compound & case & functional & remark & calculated mean energy of the majority-spin Sb p level in the gap (above the valence band edge) [eV] & calculated bottom of the majority-spin Sb p level in the gap (above the valence band edge) [eV] & calculated top of the majority-spin Sb p level in the gap (above the valence band edge) [eV] & filling of the majority-spin Sb p level in the gap [%] & share on Sb of the majority-spin Sb p level in the gap [%] \\
\hline
MgZnO2 (Pmc21) with Sb on 12.5% of the Mg sites (2.6×10²¹ cm⁻³) & ordered alloy, periodic array of neutral dopants, at the undoped r2SCAN lattice, site symmetry m, no spin-orbit coupling & TASK on r²SCAN geometries & not checked against measurements; the host is distorted throughout the cell; another form is close in energy, and other methods may prefer it & 3.24 & 3.18 & 3.28 & 100 & 53 \\